Computed values

Q: What does r2SCAN meta-GGA give for rhombohedral Al1 As4 Ga2 In1 [R3m]?
A: The lowest zone-center optical phonon frequency (negative if imaginary) is 43.98 cm⁻¹.

Q: What does r2SCAN meta-GGA give for orthorhombic In1 Nb8 [Fmmm]?
A: The lowest zone-center optical phonon frequency (negative if imaginary) is 81.41 cm⁻¹.

Task: estimate the MACE-MPA-0 (machine-learned potential) result for tetragonal ordered Si0.25Ge0.75O2 [P-4] (+1.2% biaxial strain parallel to (001)).
Answer: lowest zone-center optical phonon frequency (negative if imaginary) 37.24 cm⁻¹

Task: estimate the DFT (PBEsol) result for tetragonal Ag4 Sc1 Ti3 [I4mm].
Answer: lowest zone-center optical phonon frequency (negative if imaginary) 69.85 cm⁻¹

Q: What does DFT (PBEsol) give for rhombohedral Mo2 Ta1 Ti2 [R-3m]?
A: The lowest zone-center optical phonon frequency (negative if imaginary) is 157.8 cm⁻¹, the phonon contribution to the basal-plane electrical resistivity at room temperature is 40.90 μΩ cm, the phonon contribution to the c-axis resistivity at room temperature is 31.57 μΩ cm, the λ is 0.625 and the mean free path of electrons at room temperature is 2.761 nm.

Q: What does DFT (PBEsol) give for hexagonal Al1 As1 H1 Na1 [P63mc] (uniaxial strain ∥ [11-20]: -1%)?
A: The lowest zone-center optical phonon frequency (negative if imaginary) is 58.09 cm⁻¹, the orientationally averaged electronic relative permittivity εr,∞ is 6.653 and the mean long-wavelength refractive index is 2.579.

Task: estimate the SevenNet-l3i5 (machine-learned potential) result for orthorhombic Cl1 F3 Pd1 Rb2 [Amm2] (under +6.75% shear between [001] and [010]).
Answer: lowest zone-center optical phonon frequency (negative if imaginary) 51.18 cm⁻¹

Task: estimate the BEEF-vdW result for trigonal Ba1 O8 P2 Ti1 [P-3m1].
Answer: lowest zone-center optical phonon frequency (negative if imaginary) -91.10 cm⁻¹

Task: estimate the r2SCAN meta-GGA result for orthorhombic Ba1 Cd2 S3 [Immm].
Answer: lowest zone-center optical phonon frequency (negative if imaginary) -127.5 cm⁻¹, orientationally averaged electronic relative permittivity εr,∞ 6.645 and mean long-wavelength refractive index 2.578

Task: estimate the PET-OMat-S (machine-learned potential) result for β1-Cu3Al [Fm-3m] (uniaxial strain ∥ [111]: -1.5%).
Answer: lowest zone-center optical phonon frequency (negative if imaginary) 154.6 cm⁻¹

Q: What does DFT (PBEsol) give for Zr2MgIn [Cmmm]?
A: The lowest zone-center optical phonon frequency (negative if imaginary) is 92.37 cm⁻¹, the λ is 0.299 and the mean free path of electrons at room temperature is 7.183 nm.

Task: estimate the MACE-MPA-0 (machine-learned potential) result for Li2AuCu3 [P4/mmm].
Answer: lowest zone-center optical phonon frequency (negative if imaginary) 87.58 cm⁻¹

Task: estimate the r2SCAN meta-GGA result for tetragonal Ca2 O1 Sn1 Sr1 [P4/mmm].
Answer: lowest zone-center optical phonon frequency (negative if imaginary) 91.09 cm⁻¹

Q: What does r2SCAN meta-GGA give for monoclinic Ag2 S3 Si1 [Cc] (8 GPa)?
A: The lowest zone-center optical phonon frequency (negative if imaginary) is 36.49 cm⁻¹, the orientationally averaged electronic relative permittivity εr,∞ is 7.193 and the mean long-wavelength refractive index is 2.682.

Task: estimate the r2SCAN+D4 result for monoclinic Cs3 K1 Li2 P2 [Pm].
Answer: lowest zone-center optical phonon frequency (negative if imaginary) 38.77 cm⁻¹, orientationally averaged electronic relative permittivity εr,∞ 5.481 and mean long-wavelength refractive index 2.341

Task: estimate the PET-MAD-S 1.6 (machine-learned potential) result for CsRbCu2BrCl3 [Cm].
Answer: lowest zone-center optical phonon frequency (negative if imaginary) 32.27 cm⁻¹

Q: What does r2SCAN meta-GGA give for cubic Cs1 N2 P1 [Fd-3m]?
A: The lowest zone-center optical phonon frequency (negative if imaginary) is 150.5 cm⁻¹.

Q: What does r2SCAN meta-GGA give for rhombohedral Ge1 In1 Te2 [R-3m] (uniaxial strain ∥ [1-100]: -0.5%)?
A: The lowest zone-center optical phonon frequency (negative if imaginary) is 38.38 cm⁻¹.

Q: What does AM05 give for GeSi3 [Pmmn]?
A: The lowest zone-center optical phonon frequency (negative if imaginary) is 98.55 cm⁻¹.

Q: What does DFT (PBEsol) give for orthorhombic Ga1 Sc2 Zr1 [Pmm2]?
A: The lowest zone-center optical phonon frequency (negative if imaginary) is 101.2 cm⁻¹.

Task: estimate the DFT (PBEsol) result for trigonal Cu2 Mg1 Si2 Sr1 [P-3m1].
Answer: lowest zone-center optical phonon frequency (negative if imaginary) 102.9 cm⁻¹, phonon contribution to the basal-plane electrical resistivity at room temperature 14.00 μΩ cm, phonon contribution to the c-axis resistivity at room temperature 24.74 μΩ cm, λ 0.341 and mean free path of electrons at room temperature 9.562 nm

Q: What does PET-OMat-S (machine-learned potential) give for orthorhombic Cu2 Ge1 Te3 [Imm2] (uniaxial strain ∥ [001]: -0.75%)?
A: The lowest zone-center optical phonon frequency (negative if imaginary) is 44.33 cm⁻¹.

Q: What does DFT (PBEsol) give for tetragonal Al2 C1 S1 [P-4m2]?
A: The lowest zone-center optical phonon frequency (negative if imaginary) is 219.8 cm⁻¹, the orientationally averaged electronic relative permittivity εr,∞ is 7.013 and the mean long-wavelength refractive index is 2.648.

Task: estimate the PET-OMAD-S (machine-learned potential) result for rhombohedral Ga3 In1 P2 Sb2 [R3m] (under +1.5% shear between [11-20] and [1-100]).
Answer: lowest zone-center optical phonon frequency (negative if imaginary) 29.31 cm⁻¹

Q: What does DFT (PBEsol) give for hexagonal Rb1 S4 Tl1 Y2 [P-6m2]?
A: The lowest zone-center optical phonon frequency (negative if imaginary) is 42.34 cm⁻¹, the orientationally averaged electronic relative permittivity εr,∞ is 6.113, the average κL at room temperature is 2.126 W/(m K), the lattice thermal conductivity perpendicular to the c axis at room temperature is 2.752 W/(m K), the c-axis lattice thermal conductivity at room temperature is 0.875 W/(m K) and the mean κ_lat of the monoisotopic crystal at room temperature is 2.136 W/(m K).

Q: What does LDA+SOC give for tetragonal Cd1 I4 Li2 [I-42m]?
A: The lowest zone-center optical phonon frequency (negative if imaginary) is 39.87 cm⁻¹.

Q: What does DFT-LDA give for Ga3AlN2Sb2 [Cmm2]?
A: The lowest zone-center optical phonon frequency (negative if imaginary) is -151.8 cm⁻¹.

Task: estimate the DFT (PBEsol) result for CsKSb2SSe3 [P1].
Answer: lowest zone-center optical phonon frequency (negative if imaginary) 22.89 cm⁻¹, orientationally averaged electronic relative permittivity εr,∞ 5.841 and mean long-wavelength refractive index 2.417

Task: estimate the GFN1-xTB (tight binding) result for trigonal ordered Sn0.25Ge0.625Si0.125 [P3m1] (uniaxial strain ∥ [0001]: +3%).
Answer: lowest zone-center optical phonon frequency (negative if imaginary) 31.75 cm⁻¹

Q: What does rigid-ion Morse (force field) give for tetragonal SrTiO3 (remark: doubtful: the result may have an error that comes from the set-up or the analysis)?
A: The lowest zone-center optical phonon frequency (negative if imaginary) is 169.3 cm⁻¹.

Q: What does DFT-LDA give for orthorhombic Ge2 O1 Sb2 [Cmc21] (remark: doubtful: it relaxed to a cell whose proportions differ from the given one's by over 8%)?
A: The lowest zone-center optical phonon frequency (negative if imaginary) is 32.57 cm⁻¹.

Q: What does PBE0 give for Cs2Ga2As2O [C2/m] (+4.5% shear strain between [100] and [010])?
A: The lowest zone-center optical phonon frequency (negative if imaginary) is 46.42 cm⁻¹.